Within HISS, an oxygen divacancy (Vac_{O}–Vac_{O}) in monoclinic hafnium(IV) oxide [P2₁/c] (3-fold Hf-coordinated O site (mean distance 2.08 Å) and 3-fold Hf-coordinated O site (mean distance 2.08 Å), total magnetic moment 1 μB for q = +3 and 0 μB for q = +2) (remark: the pair isn't bound at some charges; such values missed their lab check) is found to have an E(q = +3, Req of q = +2) − E(q = +3, Req of q = +3) of 0.95 eV, a S (q = +3, from the q = +2 geometry) of 32, an effective harmonic phonon energy of the q = +3 potential energy curve in the +3/+2 configuration coordinate diagram of 23 meV, an E(q = +2, Req of q = +3) − E(q = +2, Req of q = +2) of 1.11 eV, a S (q = +2, from the q = +3 geometry) of 37 and an effective harmonic phonon energy of the q = +2 potential energy curve in the +3/+2 configuration coordinate diagram of 25 meV.